Cs2CoMn2S4 (C222) | DFT-r2SCAN | density 4.01 g/cm3 | energy above the convex hull of competing phases 15 meV per atom | cohesive energy (E_coh) 3.87 eV/atom
tetragonal K2MoF6 (I4/mmm, #139) | DFT-r2SCAN | density 3.28 g/cm3 | cohesive energy (E_coh) 4.32 eV/atom
tetragonal ScIn (P4/mmm, #123) | DFT-r2SCAN | density 5.96 g/cm3 | energy above the convex hull of competing phases -62 meV per atom | cohesive energy (E_coh) 3.77 eV/atom | DOS at EF 0.54 per eV per atom
tetragonal CrN (P4_2/mmc, #131) | DFT-r2SCAN | density 5.09 g/cm3 | energy above the convex hull of competing phases 671 meV per atom | cohesive energy (E_coh) 4.33 eV/atom | DOS at EF 0.93 per eV per atom; vs experiment: CrN (cubic, Fm-3m): density 6.14 g/cm³ (theoretical); CrN (rock-salt, Fm-3m): cohesive energy 5.15 eV per atom
tetragonal FeTe (I-4m2, #119) | r2SCAN+rVV10 | density 5.52 g/cm3 | energy above the convex hull of competing phases 197 meV per atom | cohesive energy (E_coh) 3.62 eV/atom; vs experiment: FeTe (P4/nmm): cohesive energy 650 kJ/mol (heats of formation); FeTe (tetragonal, P4/nmm): density 6.8 g/cm³ (298 K)
rhombohedral SrNi12B6 (R-3m, #166) | DFT-r2SCAN | density 7.39 g/cm3 | cohesive energy (E_coh) 5.34 eV/atom | DOS at EF 0.47 per eV per atom
tetragonal SrLaNiO4 (I4mm, #107) | DFT-r2SCAN | density 6.42 g/cm3 | energy above the convex hull of competing phases -11 meV per atom | cohesive energy (E_coh) 5.76 eV/atom | DOS at EF 0.12 per eV per atom
HfTaTeI7 (P2) | r2SCAN+D4 | density 5.86 g/cm3 | energy above the convex hull of competing phases 44 meV per atom
Sr3Co2O5(OH)2·2H2O (P1) | r2SCAN+rVV10 | density 4.17 g/cm3 | energy above the convex hull of competing phases 88 meV per atom | cohesive energy (E_coh) 4.54 eV/atom
rhombohedral Fe4AlGe3 (R3, #146) | DFT-r2SCAN | density 7.55 g/cm3 | energy above the convex hull of competing phases 125 meV per atom | cohesive energy (E_coh) 4.22 eV/atom | DOS at EF 0.42 per eV per atom
monoclinic Sr2LuUO6 (P2_1/c, #14) | r2SCAN+U | density 7.56 g/cm3 | energy above the convex hull of competing phases -35 meV per atom
triclinic KNa3FeO5 (P-1, #2) | r2SCAN+U | density 3.19 g/cm3 | energy above the convex hull of competing phases 107 meV per atom
CoI2 (Pna21) | r2SCAN+U+rVV10 | density 4.78 g/cm3 | energy above the convex hull of competing phases 9 meV per atom; vs experiment: CoI2 (P-3m1): density 5.68 g/cm³ (288 to 298 K)
tetragonal KIr4B4 (P4_2/n, #86) | DFT-r2SCAN | density 12.19 g/cm3 | cohesive energy (E_coh) 6.31 eV/atom | DOS at EF 0.32 per eV per atom
monoclinic NaBa2ReO6 (C2/m, #12) | DFT-PBE | density 6.49 g/cm3 | energy above the convex hull of competing phases -79 meV per atom | cohesive energy (E_coh) 5.47 eV/atom
rhombohedral Al(N3)3 (R32, #155) | DFT-r2SCAN | density 1.82 g/cm3 | energy above the convex hull of competing phases 599 meV per atom | cohesive energy (E_coh) 4.41 eV/atom
monoclinic LuIn4 (C2/m, #12), no spin | DFT-r2SCAN | density 8.64 g/cm3 | cohesive energy (E_coh) 3.11 eV/atom | DOS at EF 0.36 per eV per atom
orthorhombic CsF3 (Pnnm, #58) | DFT-r2SCAN | density 3.13 g/cm3 | energy above the convex hull of competing phases 23 meV per atom | cohesive energy (E_coh) 2.38 eV/atom
triclinic CsHIF7 (P-1, #2) | DFT-PBE | density 3.52 g/cm3 | energy above the convex hull of competing phases -15 meV per atom | cohesive energy (E_coh) 3.15 eV/atom
rhombohedral NaReO3 (R-3c, #167) | DFT-r2SCAN | density 7.62 g/cm3 | energy above the convex hull of competing phases 18 meV per atom | cohesive energy (E_coh) 5.28 eV/atom | DOS at EF 0.28 per eV per atom
cubic Hf2MnCo4Sn (Fd-3m, #227) | DFT-r2SCAN | density 11.02 g/cm3 | energy above the convex hull of competing phases -4 meV per atom | cohesive energy (E_coh) 5.13 eV/atom | DOS at EF 0.20 per eV per atom
hexagonal Ca2MgIr3 (P6_3/mmc, #194) | DFT-r2SCAN | density 10.19 g/cm3 | cohesive energy (E_coh) 4.99 eV/atom | DOS at EF 0.903 per eV per atom
tetragonal K3PO4 (I-42m, #121) | DFT-r2SCAN | density 2.54 g/cm3 | energy above the convex hull of competing phases 75 meV per atom | cohesive energy (E_coh) 4.48 eV/atom; vs experiment: K3PO4 (Pnma): density 2.56 g/cm³ (298 K)
Cs4P2O7 (C2) | DFT-r2SCAN | density 4.43 g/cm3 | energy above the convex hull of competing phases 11 meV per atom | cohesive energy (E_coh) 4.66 eV/atom